compound	case	method	remark	result
α-cristobalite SiO2(101) surface with 4.9 single silanols/nm²	etch step (*O)SiF3 + CH2F2(g) → *OCH2F + SiF4(g) (CH2F2 breaking the last Si-O back bond; once the site has reacted with 2 HF), 1.63 nm² cell	r2SCAN+rVV10	-	E_HOMO − E_vac of the slab (after the step, any gaseous product desorbed) -7.96 eV; vacuum-referenced energy of the slab's lowest unoccupied state after reaction and desorption of any volatile product -1.43 eV; outward surface dipole change per cell from before to after the step, with any gas-phase product removed 0.15 e Å
Si(111), with one H on each top Si atom, after adsorbing 1.7 HCl per nm²	1.15 nm² cell	HSE06//r2SCAN+rVV10	a rebuilt layer, which a real surface needn't reach; r2SCAN+rVV10 missed its lab check on level shifts	Ev of the slab relative to E_vac -5.68 eV; vacuum-aligned CBM energy of the slab -3.90 eV
β-Si3N4(0001) (clean surface)	etch step SOCl2(g) → Cl (on 1 Si) + SOCl (on 1 N and 1 Si) (SOCl2 breaking its S-Cl bond), 1.50 nm² cell	r2SCAN+rVV10	the surface is metastable, as it has a lower form	position of the slab's highest filled level prior to reaction, with the vacuum level set to zero -6.21 eV; vacuum-referenced lowest unoccupied eigenvalue of the slab prior to the step -3.34 eV; change in the slab's outward dipole per simulation cell from the unreacted surface to the products before desorption 0.18 e Å